First-principles data

Task: estimate the r²SCAN ΔSCF result for an O atom (neighbours Ga at 1.82 Å (which has 4 O), In at 2.07 Å (5 O), In at 2.17 Å (5 O)) in amorphous 2:1:1 indium-gallium-zinc oxide (sample 5, generated by quenching, no defect introduced) (remark: not checked against measurements; a learned potential made the glass).
Answer: core-level O 1s binding-energy shift (relative to its element's mean in the defect-free film) 0.08 eV

Task: estimate the r²SCAN-D4//ωB97X-D3(BJ) result for gaseous GeH3(OMe) (name: methoxygermane) (remark: not checked against measurements).
Answer: vertical ionization energy 9.82 eV and adiabatic ionization energy 9.33 eV

Task: estimate the PBE0-D3(BJ)/SMD//B3LYP-D4 with no outer waters result for the aqueous conversion of [FeF5(H2O)]²⁻ (octahedral, sextet) to [FeF5]²⁻ (trigonal bipyramidal, sextet) (balanced by liquid water) (remark: not checked against measurements).
Answer: standard Gibbs energy change at 25 °C -10.5 kJ/mol

Task: estimate the HSE06 (relaxed in HSE06) result for F_O in amorphous Ga-Zn oxide (Ga:Zn = 5:1) (site: O, original coordination: 3 Ga (1.82, 1.84, 1.95 Å), Fermi level: CBM, reference states: ½F2 and ½O2) (remark: a learned potential made the glass; not checked against measurements; one site in one model; may include the glass's own relaxation; the ion has left its site, so it's more like an interstitial near a neutral vacancy).
Answer: formation energy (charge -1) 0.27 eV